Calculated properties

Within r2SCAN + defect scattering theory, an added P atom in ZrSi2 in Cmcm (having taken the site of one Si, which it pushed off) (remark: not checked against measurements; a host atom left its site as it relaxed) is found to have a residual resistivity in the dilute limit (averaged over directions) of 63.0 μΩ cm per at.%, a residual resistivity in the dilute limit (along a) of 35.7 μΩ cm per at.%, a residual resistivity in the dilute limit (along b) of 127 μΩ cm per at.% and a residual resistivity in the dilute limit (along c) of 26.7 μΩ cm per at.%.
Within RPBE + defect scattering theory, interstitial C next to a vacancy of Ru in RuAl in Pm-3m (remark: not checked against measurements) is found to have a residual resistivity in the dilute limit of 9.71 μΩ cm per at.%.
Within RPBE + defect scattering theory, C at a vacancy of Pd near Pd on Al's site in Pd2Al3 intermetallic in P-3m1 (substituting one 2d Al atom) (remark: not checked against measurements; less reliable, as a host atom has left its site) is found to have a residual resistivity in the dilute limit (averaged over directions) of 39.9 μΩ cm per at.%.
A complex of a copper vacancy and interstitial carbon (V_Cu–C_i) in Cu3Al intermetallic in Pmmn (V_Cu on the 2b site, cell setting with a < b) was studied in r2SCAN + defect scattering theory (remark: not checked against measurements), where its residual resistivity in the dilute limit (averaged over directions) equals 12.6 μΩ cm per at.%, its residual resistivity in the dilute limit (along a) equals 9.99 μΩ cm per at.%, its residual resistivity in the dilute limit (along b) equals 14.2 μΩ cm per at.% and its residual resistivity in the dilute limit (along c) equals 13.5 μΩ cm per at.%.
Within RPBE + defect scattering theory, the rearranged configuration of O initially on the Al site in LiAl intermetallic in Fd-3m (remark: not checked against measurements; may not be converged with the cell's size; a host atom left its site as it relaxed; probably only metastable against splitting into two defects) is found to have a residual resistivity in the dilute limit of 98.7 μΩ cm per at.%.
A complex of an aluminum vacancy and interstitial oxygen (V_Al–O_i) in Al3Ir intermetallic in P63/mmc (empty 2b site of the Al sublattice) was studied in r2SCAN + defect scattering theory (remark: not checked against measurements; the lattice has imaginary phonons in one or more functionals; may not be converged with the cell's size; less reliable, as a host atom has left its site; may depend on the cell's size), where its residual resistivity in the dilute limit (averaged over directions) equals 40.9 μΩ cm per at.%, its residual resistivity in the dilute limit (along a) equals 36.9 μΩ cm per at.% and its residual resistivity in the dilute limit (along c) equals 48.8 μΩ cm per at.%.
Within PBEsol + defect scattering theory, interstitial O in Cu2Al3 in P-3m1 (having pushed one Cu off its site) (remark: not checked against measurements; less reliable, as a host atom has left its site; another form has nearly the same energy) is found to have a residual resistivity in the dilute limit (averaged over directions) of 24.4 μΩ cm per at.%.
A complex of an yttrium vacancy and interstitial carbon (V_Y–C_i) in YSi (yttrium silicide) in Cmcm (in a hole beside the vacant site) was studied in LAK + defect scattering theory (remark: not checked against measurements; probably only metastable against splitting into two defects), where its residual resistivity in the dilute limit (averaged over directions) equals 96.3 μΩ cm per at.%.
Within LAK + defect scattering theory, a complex of a hafnium vacancy and interstitial nitrogen (V_Hf–N_i) in HfSi (hafnium silicide) in Pnma (remark: not checked against measurements; only the initial slope, as a whole at.% may add far less; spin-orbit coupling would change it) is found to have a residual resistivity in the dilute limit (averaged over directions) of 127 μΩ cm per at.%.
Within LAK + defect scattering theory, interstitial Mo next to a vacancy of Co in CoSi2 in Fm-3m (in a hole beside the vacant site) (remark: not checked against measurements) is found to have a residual resistivity in the dilute limit of 24.5 μΩ cm per at.%.
Interstitial O next to a vacancy of Al in Al5W in P6322 (vacancy on the 2b Al site, in a hole beside the vacant site) was studied in RPBE + defect scattering theory (remark: not checked against measurements; only the initial slope, as a whole at.% may add far less), where its residual resistivity in the dilute limit (averaged over directions) equals 29.5 μΩ cm per at.%.
Within LAK + defect scattering theory, a complex of a titanium vacancy and interstitial nitrogen (V_Ti–N_i) in Ti5Si3 (titanium silicide) in P63/mcm (Ti(4d) vacancy) (remark: not checked against measurements; only the initial slope, as a whole at.% may add far less; only metastable, as the same atoms are lower as a pair) is found to have a residual resistivity in the dilute limit (averaged over directions) of 113 μΩ cm per at.%.
Interstitial N next to a vacancy of Si in LaSi2 in I41/amd (in a hole beside the vacant site) was studied in r2SCAN + defect scattering theory (remark: not checked against measurements), where its residual resistivity in the dilute limit (averaged over directions) equals 30.8 μΩ cm per at.%, its residual resistivity in the dilute limit (along a) equals 30.5 μΩ cm per at.% and its residual resistivity in the dilute limit (along c) equals 31.4 μΩ cm per at.%.
Interstitial N next to a vacancy of Zr in Zr2Si in I4/mcm was studied in PBEsol + defect scattering theory (remark: not checked against measurements), where its residual resistivity in the dilute limit (averaged over directions) equals 65.1 μΩ cm per at.%.
Cl at a vacancy of W near W on Si's site in W5Si3 in I4/mcm (replacing one 8h Si atom) was studied in LAK + defect scattering theory (remark: not checked against measurements; spin-orbit coupling would change it), where its residual resistivity in the dilute limit (averaged over directions) equals 86.4 μΩ cm per at.%.
A complex of an aluminum vacancy and interstitial ruthenium (V_Al–Ru_i) in Ni2Al3 intermetallic in P-3m1 (vacancy on the 2d Al site, in a hole beside the vacant site) was studied in PBEsol + defect scattering theory (remark: not checked against measurements), where its residual resistivity in the dilute limit (averaged over directions) equals 25.4 μΩ cm per at.%.